Simulation summary

- the reaction CH3CH2OH* → CH3CH2O* + H* on Mo(110) precovered with 1.1 PhMe per nm², 1.75 nm² cell: harmonic transition-state theory on RPBE//rev-vdW-DF2 log₁₀ of the forward rate constant kf (s⁻¹) at 200 °C 10.9, log₁₀ of the forward rate constant kf (s⁻¹) at 300 °C 11.3, log₁₀ of the forward rate constant kf (s⁻¹) at 400 °C 11.5, log10 of the site-normalized backward rate constant in s⁻¹ at unit coverages, 300 °C -0.7
- PF* dissociation to F* and P* on the Co/Si-terminated CoSi2(110) surface: harmonic transition-state theory on r²SCAN+rVV10//rev-vdW-DF2 (remark: the same calculation in rev-vdW-DF2 missed its lab check on barriers) log₁₀ of the forward rate constant kf (s⁻¹) at 200 °C 8.0, log₁₀ of the forward rate constant kf (s⁻¹) at 300 °C 8.8, log₁₀ of the forward rate constant kf (s⁻¹) at 400 °C 9.3, log10 of the site-normalized backward rate constant in s⁻¹ at unit coverages, 300 °C -3.5
- reaction Al(C2H5)(Cp)* → Al(Cp)* + C2H5* on Al-terminated NiAl(100): harmonic transition-state theory on r²SCAN+rVV10//rev-vdW-DF2 (remark: the same calculation in rev-vdW-DF2 missed its lab check on barriers; an adsorbate's ring lies on the surface, and has nearly left its metal) log₁₀ of the forward rate constant kf (s⁻¹) at 200 °C 7.0, log₁₀ of the forward rate constant kf (s⁻¹) at 300 °C 7.9, log₁₀ of the forward rate constant kf (s⁻¹) at 400 °C 8.5, log10 of the site-normalized backward rate constant in s⁻¹ at unit coverages, 300 °C 4.0
- the reaction MoO2I* → MoOI* + O* on Si-terminated Mo5Si3(110): harmonic transition-state theory on r²SCAN+rVV10//rev-vdW-DF2 (remark: the same calculation in rev-vdW-DF2 missed its lab check on barriers; the saddle has no imaginary mode on a rigid slab) log₁₀ of the forward rate constant kf (s⁻¹) at 200 °C 7.4, log₁₀ of the forward rate constant kf (s⁻¹) at 300 °C 8.5, log₁₀ of the forward rate constant kf (s⁻¹) at 400 °C 9.2, log10 of the site-normalized backward rate constant in s⁻¹ at unit coverages, 300 °C 4.2
- reaction TaCp2(NH)* → TaCp2* + NH* on N-terminated ε-TaN(10-11): harmonic transition-state theory on rev-vdW-DF2 (remark: this method missed its lab check on barriers) log₁₀ of the forward rate constant kf (s⁻¹) at 200 °C 4.2, log₁₀ of the forward rate constant kf (s⁻¹) at 300 °C 5.7, log₁₀ of the forward rate constant kf (s⁻¹) at 400 °C 6.9, log10 of the site-normalized backward rate constant in s⁻¹ at unit coverages, 300 °C 1.8
- formation of SiH3SiH2SiH2* and HF* from Si3H8* and F* on the silicon-terminated HfSi(210) surface (indexed with b < c < a): harmonic transition-state theory on rev-vdW-DF2 (remark: this method missed its lab check on barriers; an adsorbate has partly split; the barrier may be too low, as DFT didn't follow the whole path) log10 of the forward rate constant in s⁻¹ at 200 °C, per site at unit coverages -6.4, log10 of the forward rate constant in s⁻¹ at 300 °C, per site at unit coverages -3.0, log10 of the forward rate constant in s⁻¹ at 400 °C, per site at unit coverages -0.5, log10 of the site-normalized backward rate constant in s⁻¹ at unit coverages, 300 °C 7.3
- reaction HfCp2(NH)Cl* → HfCp2(NH)* + Cl* on Hf/N-terminated HfN(100): harmonic transition-state theory on r²SCAN+rVV10//rev-vdW-DF2 (remark: the same calculation in rev-vdW-DF2 missed its lab check on barriers) log₁₀ of the forward rate constant kf (s⁻¹) at 200 °C 11.0, log₁₀ of the forward rate constant kf (s⁻¹) at 300 °C 11.3, log₁₀ of the forward rate constant kf (s⁻¹) at 400 °C 11.4
- SiH3* → SiH2* + H* on Ru/Si-terminated CsCl-type RuSi(110) with 14.4 Si/nm² preadsorbed, slab area 0.97 × 10⁻¹⁴ cm² per cell: harmonic transition-state theory on optB88-vdW//rev-vdW-DF2 (remark: the same calculation in rev-vdW-DF2 missed its lab check on clean surfaces' barriers; the surface itself rearranges; the barrier may be too high, as the path starts above the reactants' lowest state) log₁₀ of the forward rate constant kf (s⁻¹) at 200 °C 2.0, log₁₀ of the forward rate constant kf (s⁻¹) at 300 °C 3.7, log₁₀ of the forward rate constant kf (s⁻¹) at 400 °C 4.9, log10 of the site-normalized backward rate constant in s⁻¹ at unit coverages, 300 °C 3.6